{"formula": "InGaZnO4 (amorphous)", "case": "In atom (neighbours O at 2.06, 2.10, 2.10, 2.18 and 2.21 Å; nearest metal In at 3.17 Å; 4.57 Å from the defect) at an O vacancy (charge +1; the missing O was bonded to 2 In and 1 Ga; nearest metals In at 1.9 Å, In at 2.0 Å, Ga at 2.6 Å, Ga at 2.7 Å and In at 3.5 Å)", "xc": "HSE06 on r2SCAN geometries", "remark": "not checked against measurements; a learned potential made the glass; this method's Ga and In couplings were 30 to 70% too small in two measured radicals; the isotropic part lacks core polarization", "Fermi contact term for ¹¹⁵In [MHz]": 27.3, "principal value of A(¹¹⁵In) with the smallest magnitude [MHz]": 26.6, "second-strongest principal hyperfine coupling to the indium-115 nucleus [MHz]": 26.7, "largest-magnitude principal value of the ¹¹⁵In hyperfine tensor [MHz]": 28.6}
{"formula": "amorphous InGaZnO_x (In/Ga/Zn molar ratio 2/1/2)", "case": "In atom (neighbours O at 2.04, 2.08, 2.13, 2.16 and 2.18 Å; nearest metal Zn at 3.01 Å; 4.5 Å from the defect) at interstitial H (charge 0; as H on metal; nearest metals Zn at 1.7 Å, Ga at 3.0 Å, Zn at 3.4 Å, In at 3.4 Å and In at 3.5 Å)", "xc": "DFT (r2SCAN)", "remark": "a learned potential made the glass; the structure isn't a minimum in HSE06; this method's Ga and In couplings were 30 to 70% too small in two measured radicals; the isotropic part lacks core polarization; this form is never the stable one in HSE06", "Fermi contact term for ¹¹⁵In [MHz]": -35.5, "principal value of A(¹¹⁵In) with the smallest magnitude [MHz]": -32.4, "second-strongest principal hyperfine coupling to the indium-115 nucleus [MHz]": -36.7, "largest-magnitude principal value of the ¹¹⁵In hyperfine tensor [MHz]": -37.5}
{"formula": "amorphous InGaZnO_x (In/Ga/Zn molar ratio 3/1/2)", "case": "In atom (neighbours O at 2.16, 2.18, 2.20, 2.20, 2.22 and 2.30 Å; nearest metal In at 3.18 Å; 5.02 Å from the defect) at an O vacancy holding one H (charge 0; as H on metal; the missing O was bonded to 3 In and 1 Ga; nearest metals Zn at 1.7 Å, Ga at 1.8 Å, In at 2.5 Å, Zn at 2.9 Å and Zn at 3.5 Å)", "xc": "DFT (r2SCAN)", "remark": "not checked against measurements; a learned potential made the glass; this method's Ga and In couplings were 30 to 70% too small in two measured radicals; the isotropic part lacks core polarization; this form is never the stable one in HSE06", "Fermi contact term for ¹¹⁵In [MHz]": 174, "principal value of A(¹¹⁵In) with the smallest magnitude [MHz]": 169, "second-strongest principal hyperfine coupling to the indium-115 nucleus [MHz]": 170, "largest-magnitude principal value of the ¹¹⁵In hyperfine tensor [MHz]": 184}
{"formula": "amorphous In-Ga-Zn oxide (In:Ga:Zn = 5:1:3)", "case": "In atom (neighbours O at 2.08, 2.12, 2.14, 2.16 and 2.20 Å; nearest metal Zn at 3.10 Å; 2.26 Å from the defect) at an O vacancy (charge +1; the missing O was bonded to 1 In, 1 Ga and 1 Zn; nearest metals Ga at 1.6 Å, Zn at 1.7 Å, In at 2.3 Å, Zn at 3.4 Å and In at 3.5 Å)", "xc": "LAK on r2SCAN geometries", "remark": "not checked against measurements; a learned potential made the glass; it may ionize in a larger cell; the isotropic part lacks core polarization; this form is never the stable one in HSE06", "Fermi contact term for ¹¹⁵In [MHz]": -55.8, "principal value of A(¹¹⁵In) with the smallest magnitude [MHz]": -49.7, "second-strongest principal hyperfine coupling to the indium-115 nucleus [MHz]": -57.9, "largest-magnitude principal value of the ¹¹⁵In hyperfine tensor [MHz]": -59.9}
{"formula": "amorphous indium-zinc oxide (1:5 In:Zn)", "case": "In atom (neighbours O at 2.11, 2.16, 2.17, 2.34, 2.35 and 2.43 Å; nearest metal Zn at 2.99 Å; 4.33 Å from the defect) at an O vacancy (charge +1; the missing O was bonded to 3 In; nearest metals In at 1.9 Å, In at 2.2 Å, In at 2.9 Å, Zn at 3.1 Å and Zn at 3.2 Å)", "xc": "DFT (r2SCAN)", "remark": "not checked against measurements; a learned potential made the glass; it may ionize in a larger cell; this method's Ga and In couplings were 30 to 70% too small in two measured radicals; the isotropic part lacks core polarization; this form is never the stable one in HSE06", "Fermi contact term for ¹¹⁵In [MHz]": 102, "principal value of A(¹¹⁵In) with the smallest magnitude [MHz]": 100, "second-strongest principal hyperfine coupling to the indium-115 nucleus [MHz]": 101, "largest-magnitude principal value of the ¹¹⁵In hyperfine tensor [MHz]": 106}
{"formula": "amorphous InGaZnO_x (In/Ga/Zn molar ratio 4/1/1)", "case": "In atom (neighbours O at 2.11, 2.14, 2.16, 2.20, 2.22 and 2.40 Å; nearest metal In at 3.16 Å; 2.77 Å from the defect) at interstitial H (charge 0; as H on metal; nearest metals Zn at 1.7 Å, In at 2.7 Å, In at 2.7 Å, In at 2.8 Å and In at 3.0 Å)", "xc": "LAK on r2SCAN geometries", "remark": "a learned potential made the glass; the isotropic part lacks core polarization; this form is never the stable one in HSE06", "Fermi contact term for ¹¹⁵In [MHz]": -50.7, "principal value of A(¹¹⁵In) with the smallest magnitude [MHz]": -50.0, "second-strongest principal hyperfine coupling to the indium-115 nucleus [MHz]": -50.7, "largest-magnitude principal value of the ¹¹⁵In hyperfine tensor [MHz]": -51.5}
{"formula": "amorphous In-Ga-Zn oxide (In:Ga:Zn = 1:1:2)", "case": "In atom (neighbours O at 2.07, 2.07 and 2.12 Å; nearest metal Zn at 2.99 Å; 3.38 Å from the defect) with the most spin in its sphere at an O vacancy holding one H (charge 0; as H on metal; the missing O was bonded to 3 In and 1 Zn; nearest metals Zn at 1.9 Å, In at 2.2 Å, In at 2.8 Å, In at 3.4 Å and Zn at 3.8 Å)", "xc": "LAK on r2SCAN geometries", "remark": "not checked against measurements; a learned potential made the glass; the isotropic part lacks core polarization; this form is never the stable one in HSE06", "Fermi contact term for ¹¹⁵In [MHz]": 4078, "principal value of A(¹¹⁵In) with the smallest magnitude [MHz]": 3978, "second-strongest principal hyperfine coupling to the indium-115 nucleus [MHz]": 3984, "largest-magnitude principal value of the ¹¹⁵In hyperfine tensor [MHz]": 4271}
{"formula": "amorphous In-Zn oxide (In:Zn = 2:1)", "case": "In atom (neighbours O at 2.12, 2.15, 2.19, 2.20 and 2.25 Å; nearest metal In at 3.17 Å; 4.87 Å from the defect) at an O vacancy (charge +1; the missing O was bonded to 3 In; nearest metals In at 1.9 Å, In at 2.1 Å, In at 2.2 Å, Zn at 3.5 Å and Zn at 3.6 Å)", "xc": "HSE06 on r2SCAN geometries", "remark": "not checked against measurements; a learned potential made the glass; the structure isn't a minimum in HSE06; it may ionize in a larger cell; this method's Ga and In couplings were 30 to 70% too small in two measured radicals; the isotropic part lacks core polarization; this form is never the stable one in HSE06", "Fermi contact term for ¹¹⁵In [MHz]": 89.5, "principal value of A(¹¹⁵In) with the smallest magnitude [MHz]": 87.7, "second-strongest principal hyperfine coupling to the indium-115 nucleus [MHz]": 88.0, "largest-magnitude principal value of the ¹¹⁵In hyperfine tensor [MHz]": 93.0}
{"formula": "amorphous indium-zinc oxide (1:3 In:Zn)", "case": "In atom (neighbours O at 2.11, 2.14, 2.16, 2.17 and 2.30 Å; nearest metal Zn at 3.02 Å; 2.6 Å from the defect) at an O vacancy (charge +1; the missing O was bonded to 1 In and 3 Zn; nearest metals Zn at 1.9 Å, Zn at 2.0 Å, Zn at 2.4 Å, In at 2.6 Å and Zn at 3.1 Å)", "xc": "DFT (r2SCAN)", "remark": "not checked against measurements; a learned potential made the glass; it may ionize in a larger cell; this method's Ga and In couplings were 30 to 70% too small in two measured radicals; the isotropic part lacks core polarization; this form is never the stable one in HSE06", "Fermi contact term for ¹¹⁵In [MHz]": 140, "principal value of A(¹¹⁵In) with the smallest magnitude [MHz]": 136, "second-strongest principal hyperfine coupling to the indium-115 nucleus [MHz]": 137, "largest-magnitude principal value of the ¹¹⁵In hyperfine tensor [MHz]": 146}
{"formula": "amorphous In-Ga-Zn oxide (In:Ga:Zn = 1:1:4)", "case": "In atom (neighbours O at 2.13, 2.14, 2.18, 2.25, 2.30 and 2.64 Å; nearest metal Zn at 2.88 Å; 4.76 Å from the defect) at an O vacancy (charge +1; the missing O was bonded to 1 Ga and 2 Zn; nearest metals Zn at 1.8 Å, Ga at 1.9 Å, Zn at 2.3 Å, Zn at 3.5 Å and Zn at 3.6 Å)", "xc": "HSE06 on r2SCAN geometries", "remark": "not checked against measurements; a learned potential made the glass; this method's Ga and In couplings were 30 to 70% too small in two measured radicals; the isotropic part lacks core polarization; this form is never the stable one in HSE06", "Fermi contact term for ¹¹⁵In [MHz]": 31.1, "principal value of A(¹¹⁵In) with the smallest magnitude [MHz]": 29.9, "second-strongest principal hyperfine coupling to the indium-115 nucleus [MHz]": 30.1, "largest-magnitude principal value of the ¹¹⁵In hyperfine tensor [MHz]": 33.2}
{"formula": "amorphous InGaZnO_x (In/Ga/Zn molar ratio 3/1/1)", "case": "In atom (neighbours O at 2.06, 2.10, 2.12, 2.17 and 2.30 Å; nearest metal In at 3.23 Å; 4.41 Å from the defect) at an O vacancy (charge +1; the missing O was bonded to 3 In and 1 Ga; nearest metals In at 1.9 Å, Ga at 2.0 Å, In at 2.7 Å, In at 2.7 Å and In at 3.6 Å)", "xc": "LAK on r2SCAN geometries", "remark": "not checked against measurements; a learned potential made the glass; the isotropic part lacks core polarization; this form is never the stable one in HSE06", "Fermi contact term for ¹¹⁵In [MHz]": 98.0, "principal value of A(¹¹⁵In) with the smallest magnitude [MHz]": 94.0, "second-strongest principal hyperfine coupling to the indium-115 nucleus [MHz]": 95.0, "largest-magnitude principal value of the ¹¹⁵In hyperfine tensor [MHz]": 105}